Computed values

PBEsol predicts that Co (P63/mmc) (in shear on (0001) along [2-1-10], other stresses relaxed) has a distance between the Co-Co neighbours that the load stretches most (at 0% shear strain) of 2.440 Å, a distance between the Co-Co neighbours that the load stretches most (at 1.4% shear strain) of 2.454 Å, a distance between the Co-Co neighbours that the load stretches most (at 3.5% shear strain) of 2.478 Å, a distance between the Co-Co neighbours that the load stretches most (at 7% shear strain) of 2.524 Å and a distance between the Co-Co neighbours that the load stretches most (at 10.5% shear strain) of 2.576 Å.

r2SCAN predicts that CoAl (Pm-3m) (in compression along [100], other stresses relaxed) (remark: run without spin, though a magnetic state lies lower at the highest stress; past the first instability in r2SCAN) has a distance between the Co-Co neighbours that the load stretches most (at 20% compressive strain) of 3.021 Å, a distance between the Co-Co neighbours that the load stretches most (at 22% compressive strain) of 3.080 Å, a distance between the Co-Co neighbours that the load stretches most (at 24% compressive strain) of 3.129 Å, a distance between the Co-Co neighbours that the load stretches most (at 26% compressive strain) of 3.175 Å, a distance between the Co-Co neighbours that the load stretches most (at 28% compressive strain) of 3.236 Å and a distance between the Co-Co neighbours that the load stretches most (at 30% compressive strain) of 3.278 Å.